DFT results

Calculations on the reaction Ru(cymene)(chd) → Ru(chd)* + cymene* (Ru(cymene)(chd) = (1,3-cyclohexadiene)(p-cymene)ruthenium) at a full inhibitor layer of aniline (bound by aniline → C6H6N* + ½ H2; 4.5 per nm²) on clean TiN(100) surface (A = 1.78 nm², P = 10 Pa) with transition-state theory on optB88-vdW//r2SCAN+rVV10 (remark: not checked against measurements; a surface atom is drawn up, over an unknown barrier; from a constrained structure, not a true saddle; its electronic state is in doubt; with estimated vibrations) yield an activation energy of the reaction from the adsorbed state, from the local Arrhenius slope at 250 °C of 5.88 eV, a log10 of the first-order rate constant for reaction of the adsorbed species, in s⁻¹, at 250 °C of -44.0 and a log10 of the reaction probability at 250 °C of -56.1.
Calculations on the reaction O-H* + Ru(EtCp)2 → O-Ru(EtCp)* + EtCpH (Ru(EtCp)2 = bis(ethylcyclopentadienyl)ruthenium) at a full inhibitor layer of aniline (bound by aniline + OH* → C6H6N* + H2O; 4.3 per nm²) on amorphous InGaZnO4 with 6.9 OH per nm² (1.16 nm² cell, gas at 10 Pa) with transition-state theory on optB88-vdW//r2SCAN+rVV10 (remark: not checked against measurements; a higher saddle may lie on the way; one patch of a glass that a learned potential made; the slab has a lower form; with estimated vibrations) yield an activation energy of the reaction from the adsorbed state, from the local Arrhenius slope at 250 °C of 3.77 eV, a log10 of the first-order rate constant for reaction of the adsorbed species, in s⁻¹, at 250 °C of -23.6, a log10(k_rev/s⁻¹) at 250 °C of 13.0 and a log10 of the reaction probability at 250 °C of -33.2.
With transition-state theory on r2SCAN+rVV10, we obtain for the reaction Ru(cymene)(chd) → C16H21Ru* + H* (by C-H scission, and then H2O leaves to the gas, taking the surface's OH with it; Ru(cymene)(chd) = (1,3-cyclohexadiene)(p-cymene)ruthenium) on wz-CoO(0001) with 5.7 bridging OH nm⁻², as a model of the native oxide on cobalt (A = 1.40 nm², P = 10 Pa) (remark: this method missed its lab check on sticking probabilities; a lower path may exist; with estimated vibrations) an activation energy of the reaction from the adsorbed state, from the local Arrhenius slope at 250 °C of 1.22 eV, a log₁₀ of the Arrhenius prefactor for the surface reaction starting from the adsorbed state, in s⁻¹, at 250 °C of 12.2, a log10 of the first-order rate constant for reaction of the adsorbed species, in s⁻¹, at 250 °C of 0.4, a log10(k_rev/s⁻¹) at 250 °C of 8.4 and a log10 of the reaction probability at 250 °C of -8.2.
Calculations on the reaction Hf(NMe2)4 → C8H23HfN4* + H* (by C-H scission, on the surface's metal atoms; Hf(NMe2)4 = tetrakis(dimethylamido)hafnium) at a full inhibitor layer of butanethiol (bound by BuSH → C4H9S* + ½ H2; 5.3 per nm²), less one molecule per cell, on tungsten (110) surface with an ordered (2×1) oxygen adlayer in three-fold hollows at half-monolayer coverage (A = 1.70 nm², P = 10 Pa) with transition-state theory on rev-vdW-DF2//r2SCAN+rVV10 (remark: not checked against measurements; the reference layer relaxed to a lower form; with estimated vibrations) yield an activation energy of the reaction from the adsorbed state, from the local Arrhenius slope at 250 °C of 2.14 eV, a log10 of the first-order rate constant for reaction of the adsorbed species, in s⁻¹, at 250 °C of -12.5 and a log10 of the reaction probability at 250 °C of -27.6.
With transition-state theory on rev-vdW-DF2//r2SCAN+rVV10, we obtain for the reaction C2H2N3* + H2O → triazole + OH* at a full inhibitor layer of 1,2,4-triazole (bound by triazole + NH2* → C2H2N3* + NH3; 3.4 per nm²) on non-crystalline Si3N4 with 4.3 surface NH2 and 4.3 surface NH per square nanometer (A = 1.16 nm², P = 10 Pa) (remark: r2SCAN+rVV10 missed its lab check on layers' densities and losses; a higher saddle may lie on the way; a lower path may exist; its edge-sharing tetrahedra may be unusually reactive; one patch of a glass that a learned potential made; the slab has a lower form) an activation energy of the reaction from the adsorbed state, from the local Arrhenius slope at 250 °C of 2.16 eV, a log10 of the first-order rate constant for reaction of the adsorbed species, in s⁻¹, at 250 °C of -8.8, a log10(k_rev/s⁻¹) at 250 °C of -14.6 and a log10 of the reaction probability at 250 °C of -19.5.
Calculations on the reaction acetone → acetone* (bound by its C and its O, with one of the surface's OH pulled off it and onto the C in the product's settled form) on amorphous Al2O3 with 7.2 OH per nm² (1.11 nm² cell, gas at 10 Pa) with transition-state theory on optB88-vdW//r2SCAN+rVV10 (remark: r2SCAN+rVV10 missed its lab check on sticking probabilities; a lower path may exist; includes a surface proton's move; one patch of a glass that a learned potential made; the slab has a lower form) yield an activation energy of the reaction from the adsorbed state, from the local Arrhenius slope at 250 °C of 1.12 eV, a log10 of the first-order rate constant for reaction of the adsorbed species, in s⁻¹, at 250 °C of 1.2 and a log10 of the one-way (forward) rate per site in s⁻¹ at 250 °C, with no reverse reaction of -2.4.
With transition-state theory on optB88-vdW//r2SCAN+rVV10, we obtain for the reaction O-H* + Hf(NO3)4 → O-Hf(NO3)3* + HNO3 at a full inhibitor layer of (dimethylamino)trimethylsilane (bound by SiMe3(NMe2) + H* → SiC3H9* + C2H7N; 2.5 per nm²), less one molecule per cell, on amorphous HfO2 with 6.7×10¹⁴ OH/cm² (A = 1.19 nm², P = 10 Pa) (remark: not checked against measurements; from a constrained structure, not a true saddle; one patch of a glass that a learned potential made; the true top may be higher; with estimated vibrations) an activation energy of the reaction from the adsorbed state, from the local Arrhenius slope at 250 °C of 1.36 eV, a log10 of the first-order rate constant for reaction of the adsorbed species, in s⁻¹, at 250 °C of 0.8 and a log10 of the reaction probability at 250 °C of -0.8.
With transition-state theory on optB88-vdW//r2SCAN+rVV10, we obtain for the reaction O-H* + Ir(MeCp)(chd) → O-Ir(chd)* + MeCpH (Ir(MeCp)(chd) = (1,3-cyclohexadiene)(methylcyclopentadienyl)iridium) at a full inhibitor layer of (dimethylamino)trimethylsilane (bound by SiMe3(NMe2) + H* → SiC3H9* + C2H7N; 0.7 per nm²) on SiOCH, modeled as methylated amorphous SiO2 with 2.8 Si-CH3 and 1.4 OH per nm² (A = 1.45 nm², P = 10 Pa) (remark: not checked against measurements; one patch of a glass that a learned potential made; the slab may have a lower form; with estimated vibrations) an activation energy of the reaction from the adsorbed state, from the local Arrhenius slope at 250 °C of 1.54 eV, a log10 of the first-order rate constant for reaction of the adsorbed species, in s⁻¹, at 250 °C of -1.6, a log10(k_rev/s⁻¹) at 250 °C of 7.4, an E_a for desorption of the gaseous product (Arrhenius, 250 °C) of 1.13 eV, a 250 °C desorption rate constant of the gaseous product, as log10(k/s⁻¹) of 7.4 and a log10 of the reaction probability at 250 °C of -12.7.
With transition-state theory on optB88-vdW//r2SCAN+rVV10, we obtain for the reaction O-H* + MoCl5 → O-MoCl4* + HCl at a full inhibitor layer of (dimethylamino)trimethylsilane (bound by SiMe3(NMe2) + H* → SiC3H9* + C2H7N; 2.3 per nm²) on hydroxylated rutile SnO2(110), with 4.7 terminal OH and 4.7 bridging OH per nm² (A = 1.29 nm², P = 10 Pa) (remark: not checked against measurements; a higher saddle may lie on the way; from a constrained structure, not a true saddle; sensitive to the slab's thickness; with estimated vibrations) an activation energy of the reaction from the adsorbed state, from the local Arrhenius slope at 400 °C of 2.02 eV, a log10 of the first-order rate constant for reaction of the adsorbed species, in s⁻¹, at 400 °C of -3.0 and a log10 of the reaction probability at 400 °C of -16.9.
With transition-state theory on rev-vdW-DF2//r2SCAN+rVV10, we obtain for the reaction Ru(acac)(CO)2* + H2 → RuH(CO)2* + Hacac on amorphous WO3 with 4.1 OH per nm² (a model of tungsten's native oxide), carrying the product of O-H* + Ru(acac)2(CO)2 → O-Ru(acac)(CO)2* + Hacac (1.46 nm² cell, gas at 10 Pa) (remark: not checked against measurements; a lower path may exist; one patch of a glass that a learned potential made; the precursor's own reaction is doubtful) an activation energy of the reaction from the adsorbed state, from the local Arrhenius slope at 250 °C of 1.44 eV, a log10 of the first-order rate constant for reaction of the adsorbed species, in s⁻¹, at 250 °C of -3.2, a log10(k_rev/s⁻¹) at 250 °C of 2.1 and a log10 of the reaction probability at 250 °C of -16.9.
With transition-state theory on r2SCAN+rVV10, we obtain for the reaction O-H* + MoO2Cl2 → O-MoO2Cl* + HCl on Si0.5Ge0.5(100) with OH on the Si end and H on the Ge end of each dimer, placed on alternate sides of the row (A = 1.22 nm², P = 10 Pa) (remark: this method missed its lab check on sticking probabilities; a lower, reacted state exists; one random arrangement of the alloy) an activation energy of the reaction from the adsorbed state, from the local Arrhenius slope at 250 °C of 0.53 eV, a log₁₀ of the Arrhenius prefactor for the surface reaction starting from the adsorbed state, in s⁻¹, at 250 °C of 12.7, a log10 of the first-order rate constant for reaction of the adsorbed species, in s⁻¹, at 250 °C of 7.6, a log10(k_rev/s⁻¹) at 250 °C of 10.0 and a log10 of the reaction probability at 250 °C of -2.3.
With transition-state theory on optB88-vdW//r2SCAN+rVV10, we obtain for the reaction [C4H9S]* + Si(OH)(OtBu)3 → OH* + [C4H9S]Si(OtBu)3 (Si(OH)(OtBu)3 = tris(tert-butoxy)(hydroxy)silane) at a full inhibitor layer of butanethiol (bound by BuSH → C4H9S* + ½ H2; 5.9 per nm²) on bare Mo(110) (1.54 nm² cell, gas at 10 Pa) (remark: not checked against measurements; a surface atom is drawn up, over an unknown barrier; an inhibitor lifts off the surface, over an unknown barrier; from a constrained structure, not a true saddle; with estimated vibrations) an activation energy of the reaction from the adsorbed state, from the local Arrhenius slope at 250 °C of 8.66 eV, a log10 of the first-order rate constant for reaction of the adsorbed species, in s⁻¹, at 250 °C of -71.2 and a log10 of the reaction probability at 250 °C of -83.4.